gaseous Si(NH2)(OMe)2, name: amidodimethoxosilicon by ωB97X-D3(BJ) => Hirshfeld charge on the Si atom 0.38 e, Hirshfeld charge on the amido ligand -0.08 e, Hirshfeld charge on each methoxo ligand -0.14 e, Hirshfeld spin population on the Si atom 0.71, Hirshfeld spin population on the amido ligand 0.12, Hirshfeld spin population on each methoxo ligand 0.1
Zr-alloyed SrTiO3 perovskite with 1 Zr on the Ti sublattice per 4 formula units, (001) epitaxial film at a biaxial misfit strain of +2%, P1 phase, pseudocubic axes chosen so that a ≤ b by DFT-PBEsol (remark: not checked against measurements; for one orientation of the dopants) => lattice constant a 4.026 Å, lattice constant b 4.026 Å, lattice constant c 3.892 Å, volume per formula unit 63.09 Å³, mean bond angle at the anions that join octahedra 163.9 degrees, largest deviation of a cell angle from 90° 0.1 degrees
Ru(0001)-(2×2) with 0.25 ML of O in hcp sites, Cl atom (bonded to Mo, and to Ru of the surface; one of 2 alike) of intact adsorbed MoO2Cl2, surface concentration Γ = 0.99 nm⁻² by r2SCAN+rVV10 (remark: at best metastable, as a reacted form is lower) => bond length Cl-Mo 2.48 Å, bond length Cl-Ru (to the surface) 2.43 Å, height above the adsorbate-free surface's top heavy atom 1.2 Å
reaction Ti(N(CH3)2)4* → Ti(N(CH3)2)3* + N(CH3)2* on Si-terminated C49-TiSi2(021) (axes a < c < b) by rev-vdW-DF2 (remark: this method missed its lab check) => activation barrier from the adsorbed reactant 0.37 eV, energy of the transition state relative to the gas-phase reactant -1.39 eV
one extra H2O molecule (intact or dissociated into two OH groups) in amorphous In-Ga-Zn-O (In:Ga:Zn = 2:1:1), at a site beside a void where it rests at charge 0 as two hydroxyls, with O bonded to Ga at 1.86 Å, Zn at 1.95 Å, and O bonded to Ga at 2.03 Å, Zn at 2.05 Å, In at 2.21 Å, Fermi level at the conduction band minimum, against water vapour by DD-PBE0 (remark: a learned potential made the glass; not checked against measurements, and a related check on crystals missed; without dispersion; one site in one model) => formation energy (charge 0) -0.59 eV
C at the asymmetric 35.4° grain boundary (1 -4 1)/(-11 -4 5) (Σ27) in bcc Mo, lowest arrangement found, 6.33 solute atoms per nm² by LAK + Landauer transport (remark: the same calculation in r2SCAN missed its lab check on pure metals' clean boundaries; the solute changed the boundary's structure) => specific resistance added to the clean boundary's 0.286 fΩ m², specific resistance 1.28 fΩ m², mean electron reflection probability (incident from the (1 -4 1) grain) 60.5 %, mean electron reflection probability (incident from the (-11 -4 5) grain) 59.7 %, Landauer conductance per area 0.4689 ×10¹⁵ S/m²
amorphous In-Ga-Zn-O (In:Ga:Zn = 5:1:6), In atom (neighbours O at 2.09, 2.12, 2.12, 2.15 and 2.24 Å; nearest metal Zn at 2.95 Å; 2.34 Å from the defect) at an O vacancy (charge +2; the missing O was bonded to 2 In and 2 Zn; nearest metals Zn at 1.9 Å, In at 2.2 Å, In at 2.3 Å, Zn at 2.6 Å and Ga at 3.2 Å) by r2SCAN ΔSCF (remark: not checked against measurements; a learned potential made the glass; without the cell's charged background, about 0.2 eV higher per unit of positive charge) => core-level In 3d binding-energy shift (relative to its element's mean in the defect-free film) 0.09 eV
clean TiN(100), reaction Ru(EtCp)2 → C14H17Ru* + H* (by C-H scission, on the surface's metal atoms; Ru(EtCp)2 = bis(ethylcyclopentadienyl)ruthenium) at a full inhibitor layer of acetic acid (bound by AcOH → C2H3O2* + ½ H2; 5.6 per nm²), less one molecule per cell,, 10 Pa gas pressure, 1.78 nm² cell by transition-state theory on rev-vdW-DF2//r2SCAN+rVV10 (remark: not checked against measurements; its electronic state is in doubt; no saddle was found; the products lie above the transition state; with estimated vibrations) => log10 of the reaction probability per collision (250 °C) -11.3
reaction [Hf(OH)2(H2O)6]²⁺ + C5H8O2 ⇌ [Hf(C5H7O2)(OH)(H2O)4]²⁺ + 3 H2O in aqueous solution, ligand, in any protonation state: acetylacetonate by PBE0-D3(BJ)/SMD//B3LYP-D4 with no outer waters (remark: not checked against measurements, and ωB97M-V/SMD's mean absolute error on binding constants is 8.1 log units) => log10 of the equilibrium constant at 25 °C 11.6
a-Si3N4 with 4.3 NH2/nm² and 4.3 NH/nm², reacted W(CO)6 (inserted into a surface Si-N bond), surface concentration Γ = 0.86 nm⁻² by r2SCAN on r2SCAN+rVV10 geometries (remark: one small patch, and a learned potential made the glass; the surface is metastable, as it has a lower form; other products may be lower) => shift of the vacuum level by the adsorbate (relative to the adsorbate-free surface) 1.74 eV
Si2=N• dangling bond near the Si3N4/polar GaN interfaces, 2.4 Å into the amorphous Si3N4 from interface 2, the N face, (000-1), of GaN against Si3N4, total charge +1, reaction: N-H + H on an anion → bare N + H2 by r2SCAN + transition-state theory with a kT/h prefactor (remark: one path at one site in one model; a lower spin state wasn't relaxed; not checked against measurements) => log10 of the zero-point-corrected forward rate per second (at 125 °C) -30.6, log10 of the zero-point-corrected forward rate per second (at 400 °C) -12.6, log10 of the zero-point-corrected reverse rate per second (at 125 °C) -7.4, log10 of the zero-point-corrected reverse rate per second (at 400 °C) 1.1
dried amorphous SiO2, with strained, exposed Si and 1.4 free OH per nm², C atom (bonded to 3 H and S) of intact adsorbed MeSO3H, coverage 0.69 per nm² by PBEsol ΔSCF on r2SCAN+rVV10 geometries (remark: its lab check passed, but had no case like this; one small patch, and a learned potential made the glass; the surface is metastable, as it has a lower form; at best metastable, as a reacted form is lower) => core-level C 1s binding energy (from the vacuum level of the adsorbate-free surface, calibrated to one measured line) 292.13 eV
complex of one oxygen vacancy and 2 fluorine atoms near the a-SiO2/a-InGaZnO4 interface, 3.3 Å from interface 1 on the amorphous InGaZnO4 side by DFT-r2SCAN (remark: one site in one model; includes a wider rearrangement of the stack; a lower structure may be missing; not checked against measurements) => binding energy (positive if bound) relative to 2 separate atoms of interstitial F 5.1 Å into the amorphous InGaZnO4 (Fermi level at the VBM of amorphous InGaZnO4) -0.23 eV, binding energy (positive if bound) relative to 2 separate atoms of interstitial F 5.1 Å into the amorphous InGaZnO4 (Fermi level at mid-gap of amorphous InGaZnO4) 1.83 eV, binding energy (positive if bound) relative to 2 separate atoms of interstitial F 5.1 Å into the amorphous InGaZnO4 (Fermi level at the CBM of amorphous InGaZnO4) 1.83 eV
hydroxylated monoclinic ZrO2(-111), with 4.5 bridging OH per nm², etch step *Zr + *OH + HCl(g) + H2O(g) → *Zr-Cl + H2O(g) + H2O(g) (HCl turning OH into H2O, with H2O as the proton's relay), surface area of 1.33 nm² per cell by ωB97M-V//r2SCAN+rVV10 (remark: not checked against measurements; a better way to the gas may need less) => desorption energy of both gaseous products 2.38 eV
wurtzite OZn in P6_3mc, zinc vacancy complexed with a copper atom occupying a zinc lattice site, global-minimum configuration found for each charge state by DD-r2SCAN (remark: not checked against measurements) => lowest principal value of the elastic dipole (positive if it expands the crystal) (charge 0) 0.5 eV, middle principal value of the elastic dipole (positive if it expands the crystal) (charge 0) 1.7 eV, highest principal value of the elastic dipole (positive if it expands the crystal) (charge 0) 3.5 eV
HfF4(100), reaction Hf* + 4 F* + 4 Al(CH3)3(g) → Hf vacancy + Hf(CH3)4(g) + 4 AlF(CH3)2(g) at a top Hf atom (originally bonded to 6 F), 1.52 nm² cell by rev-vdW-DF2//r2SCAN+rVV10 (remark: r2SCAN+rVV10 missed its lab check on which materials etch) => overall reaction energy per atom removed 3.90 eV
Si(111):H with one H on every top-layer Si atom, after uptake of 1.7 HCl per nm², surface area of 1.15 nm² per cell by r2SCAN+rVV10 (remark: a rebuilt layer, which a real surface needn't reach; from a provisional projection) => mean Cl-Si ICOHP (added Cl bonded to 1 Si) -6.79 eV, mean Cl-Si bond order ICOBI (added Cl bonded to 1 Si) 0.86
gas-phase reaction Al(CH3)2I → Al(CH3) + CH3I by rev-vdW-DF2//PBE0-D3(BJ) (remark: not checked against measurements) => reaction enthalpy at 298 K 293.6 kJ/mol
AlH3Br adsorbed on Al-terminated Al3Ti(110) by optB88-vdW//rev-vdW-DF2 (remark: the same calculation in rev-vdW-DF2 missed its lab check; some starts fell apart, so it may be short-lived) => formation energy (against Al(s), HBr(g) and H2(g)) -2.31 eV
abstraction WCl6(g) + CH3(g) → WCl5(g) + CH3Cl(g) by ωB97X-D3(BJ) => W-Cl distance (reacting bond in the first reactant) 2.27 Å, W-Cl Mayer bond order (reacting bond in the first reactant) 1.17, Hirshfeld charge on the W in the first reactant 0.57 e
H3PO4-promoted Si–N hydrolysis of SiH3-NHSiH3 (H-rich nitride/polysilazane cluster model) in water, 3 added explicit waters, c(etchant) = 1 mol/L, along the associative path by r2SCAN-D4/SMD//B3LYP-D4 (remark: this method missed its lab check; the change with temperature is unreliable; ωB97M-V's Si-N barriers are far below those from measured etch rates) => log10 of the Eyring rate per bond in s⁻¹ (80 °C, 1 mol/L of etchant) 3.8, log10 of the Eyring rate per bond in s⁻¹ (160 °C, 1 mol/L of etchant) 3.8
m-HfO2, carbon atom occupying an oxygen lattice site, charge +3, at a 3-fold site of O, C1 symmetry, local vibrational mode: the 2nd highest of 2, an asymmetric O-C-O stretch by PBEsol at r2SCAN's lattice (remark: its lab check passed, but had no case like this) => harmonic wavenumber 949 cm-1
neutral Ca atom interacting with a neutral Zr atom in vacuum, lowest electronic state found, head-on collision, vs. center-of-mass energy by scalar-relativistic CCSD(T) (remark: not checked against measurements; less sure, as one determinant describes the pair poorly) => distance of closest approach (at 1 eV) 2.428 Å
solid Si2H6O (SMILES [SiH3]O[SiH3]), molecular crystal structure, sp. gr. P212121, primitive cell containing 4 f.u. by rev-vdW-DF2 (remark: this method missed its lab check on differences between like compounds; probably too high, as the crystal has no thermal expansion or disorder) => sublimation entropy at 298 K and 1 bar 174 J/(mol K)